DFT results

DFT-r2SCAN gives PtSi2 (space group Pnnm) a lowest principal value of ρe-ph at 300 K from the r2SCAN functional of 16.57 μΩ-cm, a ρ_max/ρ_min over crystal directions in r2SCAN of 2.82, an electrical resistivity due to phonon scattering at 77 K, calculated with Ziman's formula and the r2SCAN functional of 3.83 μΩ-cm, a phonon-limited (1/ρ)(dρ/dT) at T = 300 K from r2SCAN of 0.383 % per K, a Drude mean free time of electrons at 300 K from the r2SCAN functional of 10.9 fs and an unscreened plasma frequency ωp from the r²SCAN functional of 4.07 eV.